orthorhombic CdZnO₂ in Pna2₁, (010) surface plane, 3.4 Å film | r²SCAN | VBM depth below vacuum 6.4 eV
Cs2MgSnS4 in I-42m | MACE-MPA-0 (machine-learned potential) | G_VRH 10.07 GPa | Hill-averaged Young's modulus 25.46 GPa | C11 32.48 GPa | C12 8.08 GPa | C13 2.79 GPa | C33 78.39 GPa
monoclinic Al₄S₄TeSe in Cm | SevenNet-l3i5+D3(BJ) (machine-learned potential) | G_VRH 19.62 GPa | Hill-averaged Young's modulus 48.75 GPa | highest phonon frequency at q = 0 for the cell used in the calculation 468.1 cm-1 | formation energy referenced to the C2/m phases of Al₂S₂Se and Al₂S₂Te 3.606 meV per atom | VRH Poisson's ratio 0.242
monoclinic Li₃LaAt₆ in C2, neutral V_At (site 3 of 3), 30-atom cell, from the pure elements | HSE06 (remark: doubtful: it includes the strain energy of another functional's geometry) | defect formation energy 3.6 eV
1T-platinum disulfide | r2SCAN+D3(BJ) | length of lattice vector a 3.552 Å | lattice parameter c 5.091 Å [expt.: a = 3.543, c = 5.039 Å (Cd(OH)2 type, 293 K, X-ray powder diffraction)]
cubic Nb₆RuAu in Pm3̄, neutral Au_Ru, 32-atom cell, from the pure elements | HSE06 (remark: doubtful: it includes the strain energy of another functional's geometry) | defect formation energy 0.8 eV
Hg2SeTe in P-4m2 | PBEsol | volume 32 Å³ per atom
corundum-type titanium(III) oxide, F_O, 4.17% F | PBEsol | near-Fermi-level density of states (DOS, window half-width ≈ 0.4 eV) 0.599 states/eV per atom